First-principles data

Hg2InGa2AlS8 [C2/m] / HSE06+D3 / heat of formation -0.71 eV atom⁻¹
Zr36ReAl17C18 [P-6m2] / r²SCAN / heat of formation -0.71 eV atom⁻¹
PtTi11O24 [Cm] / r²SCAN / heat of formation -3.07 eV atom⁻¹
alpha-Al2O3 / PBEsol / heat of formation -3.10 eV atom⁻¹; vs observed: formation enthalpy = -399 kcal/mol (α, 298 K)
La6MoO12 [R-3] / r²SCAN / heat of formation -3.45 eV atom⁻¹
Ti7Sn3O20 [Cmmm] / HSE06 / heat of formation -2.71 eV atom⁻¹
LiZn2AlTe4 [I-42m] / r²SCAN / heat of formation -0.70 eV atom⁻¹
Na5Mg10In4GaTe20 [Pmn21] / r2SCAN+rVV10 / heat of formation -0.85 eV atom⁻¹
Ti3Re23Si3 [Cm] / r²SCAN / heat of formation -0.21 eV atom⁻¹
Y3InAs4 [Pm-3m] / r²SCAN / heat of formation -1.33 eV atom⁻¹
Ti25Mo5N29 [P4/m] / r²SCAN / heat of formation -1.70 eV atom⁻¹
MnPd14PtS16 [C2] / r²SCAN / heat of formation -0.49 eV atom⁻¹